[BEEF-vdW] NiFe2 [Immm, orthorhombic], +2% biaxial strain parallel to (010): calculated band gap = 0.00 eV
[rVV10] C24H16S2 [P2_1, monoclinic] (remark: without LO-TO splitting): highest zone-center phonon frequency = 3105 cm⁻¹
[HSE06] Ti2WHfSi4 [Pmm2, orthorhombic]: bulk modulus = 163 GPa
[SevenNet-0 (machine-learned potential)] Hg2Cd3S3Te2 [I-4m2, tetragonal], ε_[001] = +2.4%, uniaxial: energy relative to the unstrained cell = 1.197 meV/atom, uniaxial stress, positive in tension = 0.547 GPa
[PBEsol] Rb3SbF6 [R3, rhombohedral], +1% biaxial strain parallel to (0001): energy relative to the unstrained cell = 0.502 meV/atom, mean in-plane stress, positive in tension = 0.565 GPa
[LDA] half-Heusler NiYSb, +1.6% biaxial strain in (001), no Poisson relaxation (remark: doubtful: the gap is so narrow that the bands may be inverted): mean electron effective mass = 0.78 electron masses
[HSE06+D3] C17H15NO4 [P1, triclinic], under 3 GPa pressure: calculated band gap = 3.29 eV
[PET-OMat-S (machine-learned potential)] Au4CoRu4 [I4/mmm, tetragonal], -3.6% biaxial strain parallel to (100): volume = 15.1 Å³ per atom